| Compound | Space group | System | experiment | Functional | Remark | Result |
|---|---|---|---|---|---|---|
| W5Te8 | C2/m, no. 12 | on the lattice of Cr5Te8 | - | LAK | - | mean density of states in a window of roughly ±0.4 eV centred on E_F 0.552 states/eV per atom |
| TaCoAl5 | P4/mmm, no. 123 | - | - | BEEF-vdW | - | volume per atom 15.5 Å^3/atom |
| Sc2Ni6B | Fm-3m | +0.8% uniaxial strain along [110] | - | HSE12s | - | mean density of states in a window of roughly ±0.2 eV centred on E_F 0.528 states/eV per atom; ΔE vs. the undeformed cell -2.184 meV per atom; axial stress under uniaxial loading (tensile positive) -1.645 GPa |
| Sc5Ge3 | P63/mcm, no. 193 | +3% biaxial strain in the (0001) plane | - | r²SCAN | - | mean in-plane stress σ_∥ (positive = tensile) 6.468 GPa |
| InMnAu2 | Fm-3m | - | - | WC | - | mean density of states in a window of roughly ±0.2 eV centred on E_F 0.408 states/eV per atom; mean Fermi speed 8.175 10⁵ m/s; spin polarization around the Fermi energy -28.12 %; largest local spin magnetic moment μ_spin 3.735 μB |
| In2WO6 | C2/m | on the lattice of Bi2WO6 | - | GGA-PBEsol | - | calculated minimum vertical band gap 0.940 eV |
| Hf5Pd | Cmmm, no. 65 | - | - | GGA-PBEsol | - | volume per atom 20.1 Å^3/atom |
| Ba4MgZn3Ge4 | Imm2, no. 44 | - | - | GGA-PBEsol | - | lattice parameter a 4.456 Å; unit-cell parameter b 19.09 Å; lattice constant c 7.751 Å; volumetric mass density 5.342 g/cc; average nearest-neighbor distance 2.854 Å |
| ZrVCu2Ge4 | P4mm, no. 99 | - | - | GGA-PBEsol | without LO-TO splitting | top zone-centre optical mode 266 cm⁻¹ |
| Pb2SnHg2Se5 | R3m | - | - | GGA-PBEsol | - | calculated band gap 0.00 eV |
| KTaSe2 | P63/mmc, no. 194 | - | - | MACE-MPA-0 (machine-learned potential) | - | elastic stiffness constant C44 29.35 GPa; ν (Hill average) 0.257; longitudinal wave speed c_L in a polycrystal 3.949 km s⁻¹; transverse acoustic velocity v_T in polycrystalline form 2.260 km s⁻¹; θ_D^el 262.8 K |
| Co4Ni3Ag | P2/m | - | - | EAM (force field) | - | lowest optical phonon frequency at Γ (imaginary shown as negative) 65.98 cm⁻¹ |
| Sb2SeO6 | Ccce | - | - | SCAN | - | strong-absorption edge at α = 10 × 10⁴ cm⁻¹ 3.288 eV; reflectance R at λ = 589 nm 19.97 %; n(589 nm) 2.616; extinction coefficient k at 589 nm 0.002; n(193 nm) 2.153; extinction coefficient k at 193 nm 1.793 |
| Ba2Sr2SnGeS8 | Pm, no. 6 | - | - | GGA-PBEsol | - | formation energy from the elements -1.47 eV atom⁻¹ |
| YGaCl6 | R-3, no. 148 | - | - | GGA-PBEsol | - | harmonic average of the effective mass of holes over crystal directions 0.995 m0; Hill shear modulus 19.08 GPa; VRH Young's modulus 46.45 GPa; elastic stiffness constant C11 46.55 GPa; elastic stiffness constant C12 6.78 GPa |
| Ti6HfAl | P-6m2, no. 187 | - | - | HSE | - | calculated band gap 0.00 eV |
| OsBi6O12 | R-3, no. 148 | at 12 GPa | - | r²SCAN | - | mean density of states in a window of roughly ±0.4 eV centred on E_F 0.298 states/eV per atom |
| W2Co3Cu | R-3m | on the lattice of Nb2Co3Cu | - | r²SCAN | - | mean density of states in a window of roughly ±0.2 eV centred on E_F 0.865 states/eV per atom; spin polarization around the Fermi energy -30.18 %; Hill shear modulus 70.80 GPa; VRH Young's modulus 192.6 GPa; elastic stiffness constant C11 331.1 GPa; elastic stiffness constant C12 192.1 GPa |
| Np | P4/nmm | +1% biaxial strain in the (001) plane | - | r²SCAN | - | (001) out-of-plane strain -0.859 % |
| SnSi7C2Ge6 | R3m | - | - | TPSS | - | calculated band gap 0.00 eV |
| TiZr3S4Se4 | P3m1, no. 156 | - | - | rVV10 | without LO-TO splitting | top zone-centre optical mode 326 cm⁻¹ |
| Cu10AlPt | P-62m, no. 189 | - | - | revTPSS | - | mean density of states in a window of roughly ±0.4 eV centred on E_F 0.359 states/eV per atom |
| V4ZrS10 | P-3m1 | -3% biaxial strain in the (0001) plane | - | PBEsol+DMFT | - | largest paramagnetic-state d-shell local moment at long times 0.497 μB; largest equal-time local magnetic moment of any d shell 1.847 μB; quasiparticle mass enhancement 1.459 |
| SmCoSi | P4/nmm, no. 129 | - | - | GGA-PBEsol | - | mean density of states in a window of roughly ±0.2 eV centred on E_F 3.163 states/eV per atom; spin polarization around the Fermi energy 79.33 %; largest local spin magnetic moment μ_spin 5.487 μB |
| wurtzite AlP | P63mc | -1.5% biaxial strain in the (0001) plane | - | LDA | - | harmonic average of the effective mass of holes over crystal directions 0.438 m0; ΔE vs. the undeformed cell 5.891 meV per atom; mean in-plane stress σ_∥ (positive = tensile) -3.092 GPa |
| C4H20B4Cl2N2O6 | P-1, no. 2 | +2.4% uniaxial strain along [010] | - | GW (G0W0 from r2SCAN) | - | calculated minimum vertical band gap 7.209 eV |
| MgGeP2 | I-42d | at 1.5 GPa | MgGeP2 (sphalerite, F-43m) at ambient pressure: band gap 2.0 eV | GGA-PBEsol | - | calculated minimum vertical band gap 1.231 eV |
| SmScSi | I4/mmm, no. 139 | -2.4% biaxial strain in the (100) plane | - | GGA-PBEsol | - | mean density of states in a window of roughly ±0.2 eV centred on E_F 3.860 states/eV per atom; spin polarization around the Fermi energy 90.08 %; largest local spin magnetic moment μ_spin 5.464 μB; ΔE vs. the undeformed cell 9.052 meV per atom; mean in-plane stress σ_∥ (positive = tensile) -2.868 GPa |
| Ca5P8 | C2/m, no. 12 | +2% biaxial strain in the (001) plane, other dimensions held | - | DSH | - | calculated band gap 2.06 eV |
| La4PdO7 | C2/m | - | - | r²SCAN | doubtful: it includes the strain energy of another functional's geometry | formation energy from the elements -3.26 eV atom⁻¹ |
| Ga6Al2Se5S3 | P3m1, no. 156 | - | - | LDA | - | harmonic average of the effective mass of holes over crystal directions 0.346 m0 |
| Sc4Li3Zn | P4/mmm, no. 123 | on the lattice of Sc4Pd3Zn | - | MACE-MPA-0 (machine-learned potential) | - | elastic stiffness constant C44 32.31 GPa; ν (Hill average) 0.349; longitudinal wave speed c_L in a polycrystal 5.354 km s⁻¹; transverse acoustic velocity v_T in polycrystalline form 2.578 km s⁻¹; θ_D^el 327.7 K |